Relaxed structures from a DFT study of acac adsorbed on Al-terminated θ-CuAl2(001) precovered with 8.2 O per nm²

They can include metastable forms and reference structures, such as a clean host or a free molecule. Learned potentials proposed many of the starting structures, and made any amorphous part.

A slab (Al80C5Cu30H7O17), relaxed in rev-vdW-DF2 with the first 60 atoms held:
139
Lattice="13.5152 0 0 0 13.5152 0 0 0 25" pbc="T T F"
Al 2.275 0.068 6
Al 5.474 0.428 6
Al 13.447 2.275 6
Al 3.131 2.635 6
Al 7.681 2.771 6
Al 10.88 3.131 6
Al 5.338 4.978 6
Al 8.537 5.338 6
Al 13.087 5.474 6
Al 2.771 5.834 6
Al 10.744 7.681 6
Al 0.428 8.041 6
Al 4.978 8.177 6
Al 8.177 8.537 6
Al 2.635 10.384 6
Al 5.834 10.744 6
Al 10.384 10.88 6
Al 0.068 11.24 6
Al 8.041 13.087 6
Al 11.24 13.447 6
Cu 0 0 7.218
Cu 9.461 1.352 7.218
Cu 5.406 2.703 7.218
Cu 1.352 4.055 7.218
Cu 10.812 5.406 7.218
Cu 6.758 6.758 7.218
Cu 2.703 8.109 7.218
Cu 12.164 9.461 7.218
Cu 8.109 10.812 7.218
Cu 4.055 12.164 7.218
Al 3.987 0.924 8.435
Al 7.186 1.284 8.435
Al 11.736 1.419 8.435
Al 1.419 1.779 8.435
Al 9.393 3.627 8.435
Al 12.591 3.987 8.435
Al 3.627 4.122 8.435
Al 6.826 4.482 8.435
Al 1.284 6.33 8.435
Al 4.482 6.69 8.435
Al 9.033 6.826 8.435
Al 12.232 7.186 8.435
Al 6.69 9.033 8.435
Al 9.889 9.393 8.435
Al 0.924 9.529 8.435
Al 4.122 9.889 8.435
Al 12.096 11.736 8.435
Al 1.779 12.096 8.435
Al 6.33 12.232 8.435
Al 9.529 12.591 8.435
Cu 0 0 9.653
Cu 9.461 1.352 9.653
Cu 5.406 2.703 9.653
Cu 1.352 4.055 9.653
Cu 10.812 5.406 9.653
Cu 6.758 6.758 9.653
Cu 2.703 8.109 9.653
Cu 12.164 9.461 9.653
Cu 8.109 10.812 9.653
Cu 4.055 12.164 9.653
Al 7.699 2.839 10.736
Al 2.836 5.826 10.726
Al 13.49 2.268 10.83
Al 3.171 2.664 10.811
Al 5.394 4.946 10.786
Al 10.72 7.632 10.803
Al 4.997 8.259 10.769
Al 8.156 8.519 10.806
Al 2.655 10.384 10.798
Al 5.832 10.802 10.787
Al 10.361 10.847 10.766
Al 7.962 13.112 10.805
Al 2.33 0.064 10.887
Al 8.517 5.403 10.858
Al 0.463 8.033 10.875
Al 0.058 11.239 10.945
Al 5.34 0.46 10.959
Al 10.837 3.175 11.001
Al 12.996 5.388 10.998
Al 11.408 13.443 11.05
Cu 12.195 9.404 12.018
Cu 5.5 2.675 12.103
Cu 1.493 4.179 12.076
Cu 6.592 6.789 12.08
Cu 2.771 7.992 12.071
Cu 8.065 10.702 12.088
Cu 4.031 12.154 12.109
Cu 9.685 1.177 12.204
Cu 10.636 5.476 12.239
Cu 0.228 13.44 12.205
Al 9.582 12.34 12.945
Al 7.066 1.089 13.12
Al 4.331 6.515 13.06
Al 3.921 9.861 13.232
Al 1.087 2.022 13.312
Al 6.982 8.851 13.341
Al 3.542 3.571 13.366
Al 6.302 4.623 13.387
Al 8.631 6.497 13.442
Al 6.119 11.597 13.381
Al 1.073 6.173 13.488
Al 0.705 9.473 13.615
Al 9.815 9.566 13.611
Al 9.219 3.606 13.7
Al 12.118 7.104 13.672
Al 3.787 0.524 13.798
O 8.394 2.049 13.755
Al 12.151 4.125 13.782
O 11.33 8.678 13.815
Al 1.614 11.966 13.769
O 2.326 10.243 14.028
Al 11.55 1.544 14.134
O 2.769 2.03 14.101
O 13.081 2.579 14.106
O 4.543 4.979 14.083
O 0.352 7.79 14.079
O 5.6 9.871 14.058
O 10.546 11.265 14.082
Al 12.171 12.105 14.146
O 7.964 4.856 14.211
O 8.576 8.252 14.178
O 6.509 13.204 14.271
O 12.963 5.59 14.373
O 0.065 11.053 14.419
O 10.748 3.187 14.559
O 11.823 0.069 14.974
O 2.643 12.914 14.99
C 5.315 0.218 15.102
H 6.278 2.172 15.392
C 3.46 12.326 15.949
C 5.864 1.334 15.978
C 4.776 12.637 15.958
H 2.272 10.601 16.416
H 6.662 0.965 16.647
H 5.049 1.741 16.596
H 5.407 12.202 16.743
C 2.768 11.44 16.925
H 1.989 12.009 17.457
H 3.482 11.045 17.657

A slab (Al80Cu30O15), relaxed in rev-vdW-DF2 with the first 60 atoms held:
125
Lattice="13.5152 0 0 0 13.5152 0 0 0 25" pbc="T T F"
Al 2.275 0.068 6
Al 5.474 0.428 6
Al 13.447 2.275 6
Al 3.131 2.635 6
Al 7.681 2.771 6
Al 10.88 3.131 6
Al 5.338 4.978 6
Al 8.537 5.338 6
Al 13.087 5.474 6
Al 2.771 5.834 6
Al 10.744 7.681 6
Al 0.428 8.041 6
Al 4.978 8.177 6
Al 8.177 8.537 6
Al 2.635 10.384 6
Al 5.834 10.744 6
Al 10.384 10.88 6
Al 0.068 11.24 6
Al 8.041 13.087 6
Al 11.24 13.447 6
Cu 0 0 7.218
Cu 9.461 1.352 7.218
Cu 5.406 2.703 7.218
Cu 1.352 4.055 7.218
Cu 10.812 5.406 7.218
Cu 6.758 6.758 7.218
Cu 2.703 8.109 7.218
Cu 12.164 9.461 7.218
Cu 8.109 10.812 7.218
Cu 4.055 12.164 7.218
Al 3.987 0.924 8.435
Al 7.186 1.284 8.435
Al 11.736 1.419 8.435
Al 1.419 1.779 8.435
Al 9.393 3.627 8.435
Al 12.591 3.987 8.435
Al 3.627 4.122 8.435
Al 6.826 4.482 8.435
Al 1.284 6.33 8.435
Al 4.482 6.69 8.435
Al 9.033 6.826 8.435
Al 12.232 7.186 8.435
Al 6.69 9.033 8.435
Al 9.889 9.393 8.435
Al 0.924 9.529 8.435
Al 4.122 9.889 8.435
Al 12.096 11.736 8.435
Al 1.779 12.096 8.435
Al 6.33 12.232 8.435
Al 9.529 12.591 8.435
Cu 0 0 9.653
Cu 9.461 1.352 9.653
Cu 5.406 2.703 9.653
Cu 1.352 4.055 9.653
Cu 10.812 5.406 9.653
Cu 6.758 6.758 9.653
Cu 2.703 8.109 9.653
Cu 12.164 9.461 9.653
Cu 8.109 10.812 9.653
Cu 4.055 12.164 9.653
Al 5.627 0.322 10.765
Al 13.473 2.277 10.808
Al 7.673 2.81 10.827
Al 8.524 5.405 10.799
Al 0.442 8.019 10.807
Al 5.009 8.267 10.773
Al 8.188 8.515 10.755
Al 5.855 10.865 10.833
Al 10.443 10.913 10.83
Al 2.275 0.083 10.873
Al 3.157 2.765 10.884
Al 13.023 5.39 10.948
Al 2.85 5.835 10.945
Al 10.764 7.663 10.856
Al 2.729 10.404 10.906
Al 0.026 11.199 10.898
Al 11.279 0.119 10.98
Al 10.813 3.182 11.002
Al 5.529 4.854 11.002
Al 8.259 12.997 10.961
Cu 5.422 2.45 12.032
Cu 2.834 8.159 12.025
Cu 8.158 10.681 12.025
Cu 9.32 1.457 12.093
Cu 1.384 4.174 12.104
Cu 10.687 5.453 12.145
Cu 6.635 6.84 12.058
Cu 12.163 9.339 12.193
Cu 0.028 13.414 12.199
Cu 4.081 12.215 12.261
Al 3.702 1.027 13.051
Al 1.629 11.686 13.176
Al 7.103 1.03 13.308
Al 0.829 2.018 13.347
Al 9.954 9.373 13.325
Al 8.666 6.323 13.383
Al 12.273 6.97 13.41
Al 7.233 8.813 13.375
Al 0.954 9.02 13.357
Al 6.254 11.549 13.418
Al 11.748 11.899 13.442
Al 4.749 6.279 13.522
Al 9.118 12.401 13.697
Al 11.136 1.46 13.781
Al 6.306 3.834 13.805
Al 4.272 9.04 13.761
Al 8.838 3.163 13.908
Al 11.751 4.022 13.926
O 2.561 2.026 14.141
O 12.704 2.418 14.054
Al 2.995 3.841 14.108
O 7.941 4.76 14.08
O 0.466 7.403 14.081
O 8.833 8.08 14.083
O 5.885 9.857 14.14
O 10.243 10.958 14.168
O 7.346 12.891 14.169
O 10.71 13.307 14.249
O 4.714 4.579 14.28
Al 0.899 5.643 14.277
O 7.274 2.403 14.511
O 12.63 5.419 14.551
O 4.362 7.54 14.63
O 10.415 2.996 14.681
O 2.089 4.837 15.201
